DFT results

r²SCAN gives YUO4 in P4/mmm a highest spin magnetic moment among all atomic sites of 0.960 Bohr magnetons.
LDA predicts that orthorhombic KAlO2 (+0.8% biaxial strain in the (001) plane) (remark: doubtful) has a hole conductivity effective mass (directional harmonic mean) of 3.389 m_0.
vdW-DF-cx predicts that trigonal HfZrMoS6 in P312 (remark: doubtful: a missing or small moment may come from starting with too little spin, or none) has a near-Fermi-level density of states (DOS, window half-width ≈ 0.4 eV) of 0.631 states/eV per atom.
HSE06 gives monoclinic Hf2O3 in C2/m (-0.75% uniaxial strain along [010]) a calculated E_g of 0.00 eV.
PET-MAD-S 1.6 (machine-learned potential) gives orthorhombic Cu3W13 in Amm2 a lowest optical phonon frequency at Γ (imaginary shown as negative) of 85.43 1/cm.
r²SCAN+D3(BJ) gives C8H18P2O4 in C2/m a mean distance between the phosphorus site and the 2 closest atoms of 1.628 Å.
PBEsol predicts that Ca4N2Se in Cmcm (at 10 GPa) has a volume of 17.2 Å^3/atom.
PBEsol gives tetragonal Pb2RuTaO6 in P4/mmm a volume of 12.7 Å^3/atom.